Computed values

monoclinic HfO2, Tc on Hf's site, charge 0, spin 3/2, about C1 symmetry, nucleus: Hf with 7 O at 2.05 to 2.27 Å, 3.35 Å from the atom with the most spin | r2SCAN on HSE06 geometries (remark: hardly checked against measurements for such a metal; the isotropic part lacks core polarization) | ¹⁷⁷Hf isotropic hyperfine parameter a_iso 6.66 MHz | axial part (A∥ − A_iso)/2 of the ¹⁷⁷Hf hyperfine tensor 0.34 MHz